| Compound | Symmetry | Case | Theory | Remark | Result |
|---|---|---|---|---|---|
| (As<sub>4</sub>S<sub>5</sub>)(S<sub>8</sub>)<sub>3</sub> | P1 | phosphorus-on-sulfur substitution | r2SCAN+rVV10, against HSE06's band edges | - | energy separation between the deepest defect level and the nearest band edge 1.04 eV; defect donor level below the conduction band edge 2.40 eV; acceptor charge transition level referenced to the VBM 1.99 eV; classical barrier for nonradiative carrier capture 1.30 eV; acceptor PL peak energy 1.54 eV |
| Ge3I4Br2 | P-3m1 | Te on I's site | r2SCAN+rVV10, against HSE06's band edges | - | energy separation between the deepest defect level and the nearest band edge 0.52 eV; dopant acceptor ionisation energy from the valence-band edge 0.52 eV |
| Li4Ba6Sr6Ag2Sc6Hf3O24Te6 | Immm | N on O's site | a hydrogen-like model (on r2SCAN's band mass) | a hydrogen-like estimate | energy separation between the deepest defect level and the nearest band edge 0.02 eV; dopant acceptor ionisation energy from the valence-band edge 0.02 eV |
| Te<sub>4</sub>S<sub>5</sub> | C2 | hydrogen in an interstitial position | r2SCAN+rVV10, against HSE06's band edges | - | energy separation between the deepest defect level and the nearest band edge 0.79 eV; defect donor level below the conduction band edge 0.80 eV; acceptor charge transition level referenced to the VBM 0.98 eV; formation energy of H_i⁺ at the VBM 0.41 eV |
| Ruddlesden–Popper Sr3Ti2O7 | I4/mmm | interstitial Cu | r2SCAN, against HSE06's band edges | - | energy separation between the deepest defect level and the nearest band edge 1.40 eV |
| Rb<sub>5</sub>Li<sub>4</sub>CuMg<sub>2</sub>Zn<sub>3</sub>TeS<sub>9</sub> | P1 | phosphorus-on-sulfur substitution | r2SCAN+rVV10, against HSE06's band edges | - | energy separation between the deepest defect level and the nearest band edge 1.06 eV; defect donor level below the conduction band edge 3.11 eV; dopant acceptor ionisation energy from the valence-band edge 1.06 eV |
| Ta<sub>2</sub>O<sub>5</sub> | Pmmn | zirconium-on-tantalum substitution | r2SCAN, against HSE06's band edges | - | energy separation between the deepest defect level and the nearest band edge 0.67 eV; acceptor charge transition level referenced to the VBM 0.67 eV |
| Hf<sub>3</sub>Zr<sub>3</sub>Mo<sub>4</sub>N<sub>6</sub>S<sub>8</sub>Br<sub>4</sub>F<sub>2</sub> | P1 | phosphorus-on-sulfur substitution | r2SCAN+rVV10, against HSE06's band edges | - | energy separation between the deepest defect level and the nearest band edge 0.54 eV; defect donor level below the conduction band edge 1.63 eV; acceptor charge transition level referenced to the VBM 0.54 eV |
| YScS<sub>3</sub> | Fddd | magnesium-on-scandium substitution | r2SCAN, against HSE06's band edges | - | energy separation between the deepest defect level and the nearest band edge 0.16 eV; dopant acceptor ionisation energy from the valence-band edge 0.16 eV |
| CoGaAl<sub>2</sub>O<sub>6</sub> | Cm | fluorine in an interstitial position | r2SCAN, against HSE06's band edges | - | energy separation between the deepest defect level and the nearest band edge 0.92 eV; acceptor charge transition level referenced to the VBM 0.92 eV |
| Ba3W2O9 | R-3c | K on Ba's site | r2SCAN, against HSE06's band edges | - | energy separation between the deepest defect level and the nearest band edge 1.23 eV; acceptor charge transition level referenced to the VBM 1.23 eV |
| weberite-type La<sub>3</sub>TaO<sub>7</sub> | - | calcium-on-lanthanum substitution | r2SCAN, against HSE06's band edges | - | energy separation between the deepest defect level and the nearest band edge 0.96 eV; acceptor charge transition level referenced to the VBM 0.96 eV |